Calculated properties

Compound, Functional, Remark, Result
trigonal Te(10-10) with a cubic CaO(100) overlayer, r2SCAN+rVV10, -, separation work 0.356 J/m2; shortest nearest-neighbor distance across the interface 2.97 angstrom; interface dipole potential step ΔV -0.751 eV
CaIr/HfO2, r2SCAN, a learned potential made the glass, metal work function after separation from the dielectric 2.78 eV; work of adhesion Wad for rigid separation 2.85 J/m2
cubic NaCl(100)/cubic SnTe(100) stack, r2SCAN+rVV10 with HSE06 band edges, -, valence band offset ΔEv (positive if lower in the substrate) -3.49 eV; conduction band offset ΔEc (positive if lower in the substrate) 2.95 eV
P63mc GaN(10-10) on R-3 CaSnO3(01-12), r2SCAN+rVV10 with HSE06 band edges, -, valence band offset ΔEv (positive if lower in the substrate) 1.90 eV; conduction band offset ΔEc (positive if lower in the substrate) 0.293 eV
Fm-3m NaBr(100) on R-3m RbYS2(0001), r2SCAN+rVV10 with HSE06 band edges, -, valence band offset ΔEv (positive if lower in the substrate) -4.26 eV; conduction band offset ΔEc (positive if lower in the substrate) -2.14 eV
orthorhombic AlGaN2(010) [wurtzite (10-10)] with a monoclinic NbAs2(001) overlayer, r2SCAN+rVV10, -, shortest nearest-neighbor distance across the interface 2.03 angstrom; interface dipole potential step ΔV -0.517 eV
"junction between NaSbO3 and BiGaO3, strained to LaAl0.5Ga0.5O3 (001)", a dielectric-dependent hybrid + spin-orbit coupling, -, valence band offset ΔEv (positive if lower in the second layer) -1.86 eV; computed band gap of the first layer 3.76 eV; computed band gap of the second layer 3.42 eV
cubic KZnF3(110)/cubic BeTe(110) stack, r2SCAN+rVV10 with HSE06 band edges, -, valence band offset ΔEv (positive if lower in the substrate) -3.95 eV; conduction band offset ΔEc (positive if lower in the substrate) 0.0448 eV